Computed values

rhombohedral Hf₃Zr₉O₄ (space group R32), neutral vacancy on the oxygen sublattice (V_O) (next to 3 Hf and 3 Zr), supercell size: 32 atoms by r2SCAN => mean outward shift of the defect site's first shell of neighbours 0.009 Å, largest shift of a host atom 0.035 Å
InAu2SbBi2 (space group R3m), (11-20) surface, 7.1 Å film by PBEsol (remark: doubtful) => density of states within about 0.2 eV of the Fermi level 0.439 states/eV per atom